* Pd₃WTi₂Ge₃ in Amm2: HSE03 average volume per atom 15 Å^3/atom
* In₄As₂NP in Cm, under uniaxial strain of +3% in the [001] direction: PBEsol strain energy 4.638 meV per atom, axial stress under uniaxial loading (tensile positive) 2.102 GPa
* RhCaP in I4₁md: PBEsol minimum optical phonon frequency ω_min at the Γ point (imaginary modes negative) 94.48 1/cm, phonon-limited in-plane resistivity ρab at 300 K 67.48 μΩ cm, e-ph resistivity at 300 K (I ∥ c) 78.74 μΩ cm, electron-phonon coupling parameter 0.660, electron MFP at 300 K 3.804 nm
* ordered Ga₀.₅Al₀.₅Sb in Pmc2₁: HSE06 computed Eg 1.1 eV
* BeSrSbH in P3m1, under uniaxial strain of +3% in the [0001] direction: HSE06 minimum optical phonon frequency ω_min at the Γ point (imaginary modes negative) 115.2 1/cm
* wurtzite BAs in P63mc: CAM-B3LYP computed smallest direct gap 5.971 eV; vs experimental value: BAs (F-43m): smallest direct gap 4.12 eV (298 K, ellipsometry)
* PtPdGe in P4/nmm: r2SCAN average volume per atom 16 Å^3/atom
* Ni₃MgS₄ in P-43m, using the MnNi₃S₄ cell parameters: PBEsol mean density of states in a window of roughly ±0.2 eV centred on EF 0.808 states/eV per atom
* Nb2Co3NiSi4 in C222: rMS-RPBEl ΔEf -0.5 eV atom⁻¹
* GaNiAs in F-43m: PBEsol (remark: without LO-TO splitting) highest Γ-point phonon frequency 200 1/cm
* TiV2CN2 in P3m1: PET-OMat-S (machine-learned potential) polycrystalline shear modulus in the Voigt-Reuss-Hill approximation 187.9 GPa, E_Hill 465.5 GPa, second-order elastic constant C11 559.6 GPa, second-order elastic constant C12 155.0 GPa, second-order elastic constant C13 125.5 GPa, second-order elastic constant C33 757.3 GPa
* Hf₄CO₃ in P4/mmm: mBEEF mean density of states in a window of roughly ±0.2 eV centred on EF 0.385 states/eV per atom
* GaAl2As2Sb in Pm: PBEsol ΔEf -0.3 eV atom⁻¹
* Nb₃Hf₄ in I4/mmm: r2SCAN mean density of states in a window of roughly ±0.2 eV centred on EF 1.567 states/eV per atom
* Ti₂HfSiO₈ in Imm2, using the HfTi₂GeO₈ cell parameters: DSH computed Eg 4.1 eV
* CuAgAsO₄ in I-4, shear strain of +1.5% between the [100] and [001] directions: HISS (remark: doubtful: it relaxed to a cell whose proportions differ from the given one's by over 8%) magnetic moment 0.1 Bohr magnetons per atom